Computed values

1. Li2PdC2 (space group P-3m1): r²SCAN formation enthalpy -0.13 eV per atom
2. K3Na12I5F10 (space group P4/mmm): r²SCAN formation enthalpy -2.46 eV per atom
3. strontium indium sulfide (SrIn2S4) (space group Cccm): PBE formation enthalpy -1.05 eV per atom
4. magnesium iron fluoride (MgFe2F6) (space group C2/m): r²SCAN+U formation enthalpy -2.97 eV per atom
5. Cs5I4Br (space group P4/m): r²SCAN+rVV10 formation enthalpy -1.85 eV per atom
6. nickel hafnium nitride (NiHfN) (space group P4/nmm): PBE formation enthalpy -1.09 eV per atom
7. MnV3(OH)12 (space group P1): r²SCAN+U+rVV10 formation enthalpy -1.55 eV per atom
8. Y2Co3In intermetallic (space group P63/mmc): r²SCAN formation enthalpy -0.17 eV per atom
9. BaCaCu (space group P63/mmc): r²SCAN formation enthalpy -0.04 eV per atom
10. sodium lithium magnesium nitride (NaLiMg2N2) (space group P21/m): r²SCAN formation enthalpy -0.58 eV per atom
11. GdMgAu2 intermetallic (space group P4/mmm): PBE formation enthalpy -0.73 eV per atom
12. TaRh2B2 (space group P31): PBE formation enthalpy -0.59 eV per atom
13. La3CeO4Cl4 (space group P4mm): r²SCAN+D3 formation enthalpy -3.54 eV per atom
14. Be3H4ClF (space group P1): HSE06 formation enthalpy -0.85 eV per atom
15. dibromogermane (GeH2Br2) (space group P21): r²SCAN+D4 formation enthalpy -0.31 eV per atom
16. yttrium silver tin selenide (YAgSn2Se4) (space group Cmmm): r²SCAN+rVV10 formation enthalpy -0.91 eV per atom
17. CrHSeS (space group Imma): PBE formation enthalpy -0.39 eV per atom
18. MgAl2SiN4 (space group Pc): r²SCAN formation enthalpy -1.47 eV per atom
19. WMoCl6 (space group C2): r²SCAN+U+rVV10 formation enthalpy -1.20 eV per atom
20. (SCl3)(BF4) (space group P-1): r²SCAN+D4 formation enthalpy -1.76 eV per atom
21. Cs2TlPI6 (space group Fm-3m): r²SCAN formation enthalpy -0.88 eV per atom
22. YCo3P2 (space group P6/mmm): r²SCAN formation enthalpy -0.73 eV per atom
23. Sn2P2S6 (space group P-1): r²SCAN+rVV10 formation enthalpy -0.42 eV per atom
24. NiMn2GeO6 (space group R3): r²SCAN+rVV10 formation enthalpy -1.87 eV per atom
25. potassium iron palladium fluoride (KFePdF6) (space group P312): r²SCAN+U formation enthalpy -2.33 eV per atom
26. La2CoO2Se2 (space group P42/nmc): r²SCAN formation enthalpy -2.51 eV per atom
27. Tl5O2I (space group P21/m): r²SCAN+rVV10 formation enthalpy -0.65 eV per atom
28. TmScTeS2 (space group Imm2): r²SCAN formation enthalpy -2.03 eV per atom
29. palladium lead sulfide (Pd3Pb2S2) (space group Pmna): PBE formation enthalpy -0.40 eV per atom
30. LiCaPb intermetallic (space group P-6m2): r²SCAN formation enthalpy -0.60 eV per atom
31. Cu2AsS6 (space group Pnnm): r²SCAN+rVV10 formation enthalpy -0.09 eV per atom
32. NaBaBO3 (space group C2/m): r²SCAN formation enthalpy -2.74 eV per atom